{"compound": "Hf₃Rh₂Pd₂", "space_group": "C2/m", "method": "DFT-r2SCAN", "real permittivity ε′ at 633 nm": 6.3, "ε2 at 633 nm": 18}
{"compound": "W2OsB2", "space_group": "Pnnm", "method": "DFT-r2SCAN", "real permittivity ε′ at 633 nm": -0.97, "ε2 at 633 nm": 29}
{"compound": "La₂Pd₁₂Si₇", "space_group": "P-3", "method": "DFT-r2SCAN", "real permittivity ε′ at 633 nm": -2.8, "ε2 at 633 nm": 16}
{"compound": "YPt₄Al", "space_group": "Cmmm", "method": "DFT-r2SCAN", "real permittivity ε′ at 633 nm": -5.2, "ε2 at 633 nm": 20}
{"compound": "GaAlBi₂", "space_group": "R3m", "method": "r2SCAN+rVV10", "real permittivity ε′ at 633 nm": 9.2, "ε2 at 633 nm": 15}
{"compound": "Sc3CoPd", "space_group": "Fmmm", "method": "DFT-r2SCAN", "real permittivity ε′ at 633 nm": 2.4, "ε2 at 633 nm": 16}
{"compound": "EuPb₂Bi", "space_group": "P4/mmm", "method": "r2SCAN+rVV10", "real permittivity ε′ at 633 nm": -19, "ε2 at 633 nm": 22}
{"compound": "Ca₂PdZn₄Ge₃", "space_group": "P-4m2", "method": "DFT-r2SCAN", "real permittivity ε′ at 633 nm": 8.9, "ε2 at 633 nm": 19}
{"compound": "Pr2Rh3Si", "space_group": "R-3m", "method": "DFT-r2SCAN", "real permittivity ε′ at 633 nm": 0.02, "ε2 at 633 nm": 25}
{"compound": "Cu2RhGa", "space_group": "F-43m", "method": "DFT-r2SCAN", "real permittivity ε′ at 633 nm": -8.2, "ε2 at 633 nm": 14}
{"compound": "BaAl₁₁", "space_group": "I4₁/amd", "method": "DFT-r2SCAN", "real permittivity ε′ at 633 nm": -37, "ε2 at 633 nm": 25}
{"compound": "HfTiZnC", "space_group": "R3m", "method": "DFT-r2SCAN", "real permittivity ε′ at 633 nm": -0.37, "ε2 at 633 nm": 14}
{"compound": "BaCaMgZn", "space_group": "F-43m", "method": "DFT-r2SCAN", "real permittivity ε′ at 633 nm": -6.7, "ε2 at 633 nm": 13}
{"compound": "Fe₄Ga", "space_group": "I4/m", "method": "DFT-r2SCAN", "real permittivity ε′ at 633 nm": -2.7, "ε2 at 633 nm": 16}
{"compound": "Ta₃Au₂", "space_group": "I4/mmm", "method": "DFT-r2SCAN", "real permittivity ε′ at 633 nm": 8.6, "ε2 at 633 nm": 22}
{"compound": "Sc₂RhSi", "space_group": "Amm2", "method": "DFT-r2SCAN", "real permittivity ε′ at 633 nm": -1.7, "ε2 at 633 nm": 17}
{"compound": "Mg3Pd12Au", "space_group": "P4/mmm", "method": "DFT-r2SCAN", "real permittivity ε′ at 633 nm": -8.8, "ε2 at 633 nm": 16}
{"compound": "TiPdCu", "space_group": "Pnma", "method": "DFT-r2SCAN", "real permittivity ε′ at 633 nm": 9.1, "ε2 at 633 nm": 20}
{"compound": "MgHfIn₂", "space_group": "P4/mmm", "method": "DFT-r2SCAN", "real permittivity ε′ at 633 nm": 3.5, "ε2 at 633 nm": 26}
{"compound": "Sr₂GaSbP", "space_group": "P2₁/m", "method": "r2SCAN+rVV10", "real permittivity ε′ at 633 nm": 6.3, "ε2 at 633 nm": 7.4}
{"compound": "Mg₂NiPdGa₄", "space_group": "Amm2", "method": "DFT-r2SCAN", "real permittivity ε′ at 633 nm": -4.0, "ε2 at 633 nm": 14}
{"compound": "CaLa₂Au₂", "space_group": "P4/mbm", "method": "DFT-r2SCAN", "real permittivity ε′ at 633 nm": -8.3, "ε2 at 633 nm": 12}
{"compound": "MnFe₆Co", "space_group": "R-3m", "method": "DFT-r2SCAN", "real permittivity ε′ at 633 nm": -2.9, "ε2 at 633 nm": 18}
{"compound": "Mg₄Pd", "space_group": "I4₁/a", "method": "DFT-r2SCAN", "real permittivity ε′ at 633 nm": -24, "ε2 at 633 nm": 10}